Calculated properties

MACE-MPA-0 (machine-learned potential) run on ordered Mg0.5Hg0.25Zn0.25Te (space group I-42m) finished: volume per atom = 34 Å3/atom